First-principles data

| formula | system | functional | remark | result |
|---|---|---|---|---|
| low-cristobalite SiO2 (101) facet terminated by single silanols at 4.9/nm² | surface O atom (bonded to Si, and to Mg of the adsorbate; accepting an H bond from N; level with the adsorbate-free surface's top heavy atom; one of 2 alike) beside reacted bis(N,N'-diisopropylacetamidinato)magnesium (turned into C16H36MgN4 (with H2 from the slab, on O)), surface coverage 0.61 nm⁻² | HSE06 ΔSCF on r2SCAN+rVV10 geometries | its lab check passed, but had no case like this; other products may be lower | BE(O 1s) relative to E_vac of the surface prior to adsorption (single-line experimental calibration) 536.03 eV; O 1s binding energy shift relative to the substrate peak -1.92 eV |
| hydroxylated monoclinic HfO2(-111) surface (2.3 terminal OH/nm², 2.3 bridging OH/nm²) | surface O atom (bonded to 2 Hf, and to Hf of the adsorbate; 0.6 Å below the adsorbate-free surface's top heavy atom; one of 2 alike) beside the adsorbed product of the step O-H* + (O)2Hf(C5H5)(NMe2)* → (O)3Hf(C5H5)* + HNMe2 (earlier: HfCp(NMe2)3 binds at O-H and loses NMe2 as HNMe2, then the grafted group loses NMe2 as HNMe2 to another O-H), surface coverage 0.76 nm⁻² | r2SCAN ΔSCF on r2SCAN+rVV10 geometries | its lab check passed, but had no case like this; the product may have lower forms | BE(O 1s) relative to E_vac of the surface prior to adsorption (single-line experimental calibration) 535.65 eV; O 1s binding energy shift relative to the substrate peak 0.45 eV; O 1s XPS shift due to initial-state effects, measured from the substrate's own peak 0.34 eV; final-state component of the O 1s CLS (referenced to the substrate line) 0.11 eV |
| OH-terminated amorphous InGaZnO4 (6.9 OH nm⁻²) | surface O atom (bonded to H and Ga, and to Si of the adsorbate; 1.1 Å below the adsorbate-free surface's top heavy atom) beside intact adsorbed SiH(NMe2)3, surface coverage 0.86 nm⁻² | r2SCAN ΔSCF on r2SCAN+rVV10 geometries | its lab check passed, but had no case like this; one small patch, and a learned potential made the glass; the surface is metastable, as it has a lower form; at best metastable, as a reacted form is lower | BE(O 1s) relative to E_vac of the surface prior to adsorption (single-line experimental calibration) 536.42 eV; O 1s binding energy shift relative to the substrate peak 1.87 eV; O 1s XPS shift due to initial-state effects, measured from the substrate's own peak 0.63 eV; final-state component of the O 1s CLS (referenced to the substrate line) 1.24 eV |
| hydroxylated α-Al2O3(0001) surface with 15.3 bridging OH groups per nm² | O atom (in C10H14IrO4; bonded to C and Ir; O-C 1.29 Å, O-Ir 2.05 Å) of the adsorbed product of the step O-H* + Ir(acac)3 → O-Ir(acac)2* + Hacac, surface coverage 0.73 nm⁻² | r2SCAN ΔSCF on r2SCAN+rVV10 geometries | its lab check passed, but had no case like this; the product may have lower forms | BE(O 1s) relative to E_vac of the surface prior to adsorption (single-line experimental calibration) 535.82 eV; O 1s binding energy shift relative to the substrate peak 1.58 eV; O 1s XPS shift due to initial-state effects, measured from the substrate's own peak 1.93 eV; final-state component of the O 1s CLS (referenced to the substrate line) -0.35 eV |